Computed values

* monoclinic Na5LiFe2C2O14P2 (space group Pm): hybrid DFT (HSE06) calculated energy band gap 4.00 eV
* trigonal tantalum nickel phosphide (TaNi2P2) (space group P-3m1): DFT (r2SCAN) calculated energy band gap 0.00 eV